1. Rh15IrAs8 (P-42m): DFT (r2SCAN) net spin moment 0.00 μB per atom
2. Ga24TaB7N32 (P1): hybrid DFT (HSE06) computed electronic band gap E_g with SOC included 1.74 eV, ρ_calc 5.86 g/cm³, E_compound − E_competing phases 241 meV per atom
3. pyrochlore Hg2Ta2O7 (1 1 0): r2SCAN+rVV10 (remark: may be polar) surface energy 1.46 J m-2
4. Y2MgSe4 (Fd-3m): hybrid DFT (HSE06) computed energy gap 2.18 eV